With DFT-PBEsol, we obtain for rock-salt indium monotelluride (geometry optimized at the r²SCAN level) (remark: without dispersion, so weakly bound layers or chains may lie too far apart) a mean Fermi velocity v$_F$ of 10.8 ×10⁵ m/s. Calculations on the electron-attachment-induced fragmentation of vapor-phase AsH$_2$I into AsHI⁻ and neutral H with PBE0-D3(BJ)//ωB97X-D3(BJ) (remark: not checked against measurements) yield an E$_{th}$ (thermochemical, 0 K) of 1.18 eV.